{"compound": "TaNb2CN2", "space_group": "P3m1", "system": "Bi substituting for Nb (next to 6 N), 1 in 8", "method": "DFT-r2SCAN", "density of states within about 0.4 eV of the Fermi level [states/eV per atom]": 0.384}